crystal & space group & case & method & remark & result \\
\hline
Ag$_{2}$Cr$_{2}$TiSe$_{6}$ & #162 & (10$\bar{1}$0) surface, 5.4 Å film & PET-OMat-S (machine-learned potential) & - & γ$_{surf}$ 0.5 J/m2 \\
Nb$_{2}$Co$_{3}$Cu & #40 & (010) surface, 8.2 Å film & DFT-PBEsol & - & total magnetic moment per atom 0.0 μB per atom \\
niobium ditelluride & - & atomically thin sheet & DFT (LDA) & - & N(E) within ~0.4 eV of E$_{F}$ 0.848 states/eV per atom \\
Sr$_{2}$Ca$_{4}$La & #156 & (11$\bar{2}$0) surface, 5.8 Å film & DFT-r2SCAN & - & vacuum work function 2.7 eV \\
SrNi$_{2}$Zn$_{3}$ & #191 & Pt incorporated on the Ni sublattice ($\mathrm{Pt_{Ni}}$), 1 in 12 & DFT-r2SCAN & - & substitution energy E$_{sub}$ -1.3 eV \\
CsCl-type VRu & - & (110) surface, 10.5 Å film & HSE12s & doubtful: it includes the strain energy of another functional's geometry & γ$_{surf}$ 2.4 J/m2 \\
orthorhombic zinc silicon nitride & #33 & vanadium incorporated on the Si sublattice, 1 in 8 & DFT-r2SCAN & - & substitution energy E$_{sub}$ 1.6 eV \\
lithium tungstate-IV & #15 & (100) surface, 9.8 Å film & r²SCAN+D3(BJ) & - & calculated min. direct gap 4.264 eV \\
LiBa2CuP2 & P-6m2 & (11-20) surface, 6.4 Å film & HISS & - & calculated E$_{g}$ 1.3 eV \\
SrSnS$_{2}$ & #8 & Ba incorporated on the Sr sublattice ($\mathrm{Ba_{Sr}}$), 25% Ba & DFT-HSE06 & - & calculated width of the largest electronic gap close to E$_{F}$ 1.058 eV; calculated energy separation between the highest filled and lowest empty states 1.058 eV \\
D019 MoCo$_{3}$ & #194 & Ni incorporated on the Mo sublattice ($\mathrm{Ni_{Mo}}$), 1 in 6 & TM & doubtful: the average over energy may be far from the value at the Fermi level itself, and can even change the other way & N(E) within ~0.4 eV of E$_{F}$ 0.922 states/eV per atom \\
HgTl$_{2}$SnI$_{4}$ & #12 & - & DFT (LDA) & doubtful: it includes the strain energy of another functional's geometry & E$_{f}$ -0.6 eV atom⁻¹ \\
Ba$_{8}$RhPtAg$_{2}$ & #10 & neutral Ag monovacancy ($\mathrm{V_{Ag}}$), 24-atom cell & r²SCAN+SOC & - & N(E) within ~0.4 eV of E$_{F}$ 0.680 states/eV per atom \\
Ba$_{3}$Rh$_{2}$BiO$_{9}$ & #164 & neutral C in an interstitial position ($\mathrm{C_{i}}$), 30-atom cell & rSCAN & - & total magnetic moment per cell 2 μB; largest local spin magnetic moment μ$_{spin}$ 0.670 μB \\
CaGa$_{4}$ & #12 & - & DFT-r2SCAN & - & length of lattice vector a 6.146 Å; unit cell dimension b 6.080 Å; length of lattice vector c 6.070 Å; mass per unit volume 5.340 g/cm^3; mean distance to the closest neighbouring atom 2.655 Å; β (conventional cell) 119.0 degrees \\
Ag$_{12}$Zn$_{3}$Ga & #123 & neutral Ag monovacancy ($\mathrm{V_{Ag}}$) (site 5 of 5), 32-atom cell, from the pure elements & DFT-HSE06 & doubtful: it includes the strain energy of another functional's geometry & defect formation energy 0.5 eV \\